Computed values

1. bare MgO(100), ordered monolayer of C6H6O (R-OH → RO* + H*, R = phenyl, H* on a surface anion), 3.25 molecules per nm², 2 per cell: rev-vdW-DF2 (remark: this kind of calculation missed its lab check; such changes were mostly too negative; protons moved, so the layer isn't quite the equation's product) change in work function on coating (the step in the vacuum level, with no band bending) 0.59 eV
2. TiN(100) surface with one Ti atom 0.2 Å below it replaced by Zn: RPBE on rescaled rev-vdW-DF2 geometries (remark: the same calculation in rev-vdW-DF2 missed its lab check on pure metals; run without spin, though it may be magnetic) substitution energy (Zn taken from solid Zn, Ti returned to solid Ti) 3.42 eV, segregation energy (from the like site 4.2 Å deep, negative if this site is favored) -0.52 eV